DFT results

r²SCAN+rVV10//rev-vdW-DF2 run on C/NiSi2(111) adlayer system with atomic C on the Si termination, 1.15 nm² of surface per periodic cell (remark: not checked against measurements; the surface itself rearranges; lies above a mixture of thinner and denser layers in rev-vdW-DF2) finished: E_f per adsorbate at 3.5 nm⁻² (average, referenced to CH4(g) and H2(g)) = 3.36 eV
rev-vdW-DF2 run on atomic H adsorbed on Ni-terminated δ-Ni2Si(100) (axes b < a < c), 1.05 nm² of surface per periodic cell (remark: not checked against measurements) finished: average formation energy per adsorbate with respect to H2 gas, 1.0 adsorbates/nm² = -0.27 eV, average formation energy per adsorbate with respect to H2 gas, 3.8 adsorbates/nm² = -0.31 eV, average formation energy per adsorbate with respect to H2 gas, 7.6 adsorbates/nm² = -0.24 eV, average formation energy per adsorbate with respect to H2 gas, 11.5 adsorbates/nm² = -0.21 eV, average formation energy per adsorbate with respect to H2 gas, 13.4 adsorbates/nm² = -0.17 eV
RPBE//rev-vdW-DF2 run on an adlayer of acac on Al/Ir-terminated IrAl(110), 1.79 nm² cell, acac: acetylacetonate (remark: not checked against measurements) finished: Ē_f per adsorbate (θ = 3.9 nm⁻², zero of energy: CH4(g), H2O(g), H2(g)) = 7.13 eV, Ē_f per adsorbate (θ = 4.5 nm⁻², zero of energy: CH4(g), H2O(g), H2(g)) = 7.46 eV
rev-vdW-DF2 run on CHC-covered Ni/Si-terminated NiSi(111), 1.16 nm² of surface per periodic cell (remark: not checked against measurements) finished: E_f per adsorbate at 0.9 nm⁻² (average, referenced to CH4(g) and H2(g)) = 3.00 eV
rev-vdW-DF2 run on an adlayer of OH on Co(0001), 0.85 nm² cell (remark: not checked against measurements; at best metastable in rev-vdW-DF2) finished: E_f per adsorbate at 11.8 nm⁻² (average, referenced to H2O(g) and H2(g)) = -0.28 eV, E_f per adsorbate at 14.1 nm⁻² (average, referenced to H2O(g) and H2(g)) = -0.16 eV
optB88-vdW//rev-vdW-DF2 run on adsorbed layer of P atoms on Rh(111), 1.01 nm² of surface per periodic cell (remark: the surface itself rearranges) finished: E_f per adsorbate at 19.9 nm⁻² (average, referenced to PH3(g) and H2(g)) = -0.64 eV
r²SCAN+rVV10//rev-vdW-DF2 run on adlayer of TiCp on Si-terminated C49-TiSi2(021) (axes a < c < b), 1.36 nm² of surface per periodic cell (remark: not checked against measurements; at best metastable in rev-vdW-DF2; may be too high, as it was run without spin) finished: E_f per adsorbate at 4.4 nm⁻² (average, referenced to Ti(s), CH4(g) and H2(g)) = 4.56 eV
rev-vdW-DF2 run on Me-amd-covered Al/Ni-terminated NiAl(110), 0.94 nm² cell, Me-amd: N,N'-dimethylacetamidinate (remark: not checked against measurements; the surface itself rearranges; a forced packing, past saturation) finished: Ē_f per adsorbate (θ = 5.3 nm⁻², zero of energy: CH4(g), NH3(g), H2(g)) = 5.07 eV
r²SCAN+rVV10//rev-vdW-DF2 run on an adlayer of Cp on Al-terminated Al3Ta(110), 1.4 nm² cell (remark: not checked against measurements) finished: E_f per adsorbate at 0.7 nm⁻² (average, referenced to CH4(g) and H2(g)) = 5.67 eV, E_f per adsorbate at 1.4 nm⁻² (average, referenced to CH4(g) and H2(g)) = 5.70 eV, E_f per adsorbate at 2.2 nm⁻² (average, referenced to CH4(g) and H2(g)) = 5.78 eV, E_f per adsorbate at 2.9 nm⁻² (average, referenced to CH4(g) and H2(g)) = 5.90 eV, E_f per adsorbate at 3.6 nm⁻² (average, referenced to CH4(g) and H2(g)) = 6.03 eV, E_f per adsorbate at 4.3 nm⁻² (average, referenced to CH4(g) and H2(g)) = 6.21 eV
optB88-vdW//rev-vdW-DF2 run on adlayer of IrCp on Ir(111), 1.61 nm² of surface per periodic cell (remark: not checked against measurements) finished: E_f per adsorbate at 4.3 nm⁻² (average, referenced to Ir(s), CH4(g) and H2(g)) = 5.30 eV
RPBE//rev-vdW-DF2 run on Me-amd-covered Al/Sc-terminated Al3Sc(111), 1.16 nm² cell, Me-amd: N,N'-dimethylacetamidinate (remark: not checked against measurements) finished: Ē_f per adsorbate (θ = 0.9 nm⁻², zero of energy: CH4(g), NH3(g), H2(g)) = 5.06 eV, Ē_f per adsorbate (θ = 1.7 nm⁻², zero of energy: CH4(g), NH3(g), H2(g)) = 5.12 eV, Ē_f per adsorbate (θ = 2.6 nm⁻², zero of energy: CH4(g), NH3(g), H2(g)) = 5.12 eV, Ē_f per adsorbate (θ = 3.4 nm⁻², zero of energy: CH4(g), NH3(g), H2(g)) = 5.40 eV
r²SCAN+rVV10//rev-vdW-DF2 run on an adlayer of HCOO on Ni(111), 0.85 nm² cell (remark: not checked against measurements) finished: Ē_f per adsorbate (θ = 1.2 nm⁻², zero of energy: H2O(g), CH4(g), H2(g)) = 1.02 eV, Ē_f per adsorbate (θ = 2.4 nm⁻², zero of energy: H2O(g), CH4(g), H2(g)) = 1.00 eV, Ē_f per adsorbate (θ = 3.5 nm⁻², zero of energy: H2O(g), CH4(g), H2(g)) = 1.00 eV, Ē_f per adsorbate (θ = 4.7 nm⁻², zero of energy: H2O(g), CH4(g), H2(g)) = 0.99 eV, Ē_f per adsorbate (θ = 5.9 nm⁻², zero of energy: H2O(g), CH4(g), H2(g)) = 1.03 eV, Ē_f per adsorbate (θ = 7.1 nm⁻², zero of energy: H2O(g), CH4(g), H2(g)) = 1.07 eV